Simulation summary

TaNb2C3 (space group I4/mmm), neutral C vacancy (next to 2 Nb and 4 Ta), 30-atom cell; DFT-PBE; density of states within about 0.4 eV of the Fermi level 0.385 states/eV per atom
δ-WN (space group P-6m2); optB88-vdW; density of states within about 0.4 eV of the Fermi level 0.535 states/eV per atom
yttrium monophosphide (space group I4/mmm, tetragonal); r2SCAN+rVV10; density of states within about 0.4 eV of the Fermi level 0.093 states/eV per atom
rutile ruthenium(IV) oxide, Ir_{Ru}, site fraction 1/8; DFT-PBE; density of states within about 0.4 eV of the Fermi level 0.580 states/eV per atom
WMo₂ (space group C2/m, monoclinic), Pb_{Mo} (next to 4 Mo and 4 W), site fraction 1/24; DFT (LDA); density of states within about 0.4 eV of the Fermi level 0.581 states/eV per atom
Ti4Al2CN (space group P-3m1), neutral N vacancy, 32-atom cell; DFT-PBE; density of states within about 0.4 eV of the Fermi level 0.547 states/eV per atom
GePbSi₂C₃Sn (space group Cm, monoclinic); DFT-PBEsol; density of states within about 0.4 eV of the Fermi level 0.109 states/eV per atom; energy of mixing from GeSi3C3Sn and GePb3C3Sn in the Cm structure 52.00 meV/atom
TaNiSi (space group F4̄3m, cubic), neutral Vac_{Ta}, 24-atom supercell; DFT-PBEsol; density of states within about 0.4 eV of the Fermi level 0.398 states/eV per atom
PdGa₅ (space group I4/mcm, tetragonal), Pb_{Ga} (2-fold site), site fraction 1/20; optB88-vdW; density of states within about 0.4 eV of the Fermi level 0.263 states/eV per atom
TiTaSi4 (space group F222); DFT (LDA); density of states within about 0.4 eV of the Fermi level 0.279 states/eV per atom
SnSi₂Ge₃ (space group P3m1, trigonal), neutral Vac_{Sn}, 24-atom supercell; DFT (LDA); density of states within about 0.4 eV of the Fermi level 0.248 states/eV per atom
HfTa₂Nb₂C₅ (space group Cm, monoclinic); DFT-r2SCAN; density of states within about 0.4 eV of the Fermi level 0.301 states/eV per atom